Computed values

crystal	symmetry	case	functional	remark	substitutional energy [eV]
Y6In2N	Fm-3m	Tl substituting for In, 1 in 8	rMS-RPBEl	doubtful: it includes the strain energy of another functional's geometry	0.2
Cd5Hg3Se4Te4	Pm, #6	Zn dopant on a Hg site (site 1 of 3), site fraction 1/6	GAM	doubtful: it includes the strain energy of another functional's geometry	-0.7
La2Pd3ZnGe4	C222, #21	Cu dopant on a Ge site (site 2 of 3), site fraction 1/12	SOGGA11	doubtful: it includes the strain energy of another functional's geometry	0.9
ordered In0.75Ga0.25As	Pm, #6	Sn dopant on an As site (site 4 of 4), site fraction 1/16	DFT-HSE06	doubtful: it includes the strain energy of another functional's geometry	1.8